| formula | symmetry | case | method | remark | formation energy [eV] |
|---|---|---|---|---|---|
| Na6OTe2 | P-3m1 | neutral Te interstitial, 27-atom cell, from the pure elements | AM05 | doubtful: it includes the strain energy of another functional's geometry | 1.21 |
| ordered In0.2Ga0.4Al0.4N | I4mm | neutral aluminum antisite on the gallium site (6-fold site), 50-atom cell, from the pure elements | LDA | doubtful: it includes the strain energy of another functional's geometry | -2.51 |
| Mg10LaPd2 | P-1 | neutral magnesium vacancy (8-fold site), 26-atom cell, from the pure elements | HSE06 | doubtful: it includes the strain energy of another functional's geometry | 0.70 |
| ScTaFe4 | F-43m | neutral carbon at an interstitial site, 24-atom cell, from the pure elements | r2SCAN+rVV10 | doubtful: it includes the strain energy of another functional's geometry | 0.99 |
| TiNbSi4 | C2/m | neutral niobium vacancy, 36-atom cell, from the pure elements | PET-OMat-S (machine-learned potential) | - | 2.39 |
| ordered Rb0.5Li0.5Br | Immm | neutral lithium self-interstitial, 40-atom cell, from the pure elements | HSE06 | doubtful: it includes the strain energy of another functional's geometry | 1.36 |
| Sc2GaAlN4 | I-4 | neutral Al vacancy, 32-atom cell, from the pure elements | r²SCAN | - | 10.03 |
| Cd2SnO4 | Pbam | neutral tin vacancy, 28-atom cell, from the pure elements | HSE06 | doubtful: it includes the strain energy of another functional's geometry | 11.58 |
| CuBSSe | I2_12_12_1 | neutral copper vacancy, 32-atom cell, from the pure elements | HSE06 | doubtful: it includes the strain energy of another functional's geometry | 1.18 |
| Mg2Rh2Al | P4/mbm | neutral magnesium vacancy, 40-atom cell, from the pure elements | r²SCAN | - | 2.49 |
| NiAgIn4 | P4/mmm | neutral nickel antisite on the silver site, 24-atom cell, from the pure elements | LDA | doubtful: it includes the strain energy of another functional's geometry | 0.09 |
| Zr2PtGa3 | P63/mmc | neutral Zr vacancy, 36-atom cell, from the pure elements | optB88-vdW | doubtful: it includes the strain energy of another functional's geometry | 1.84 |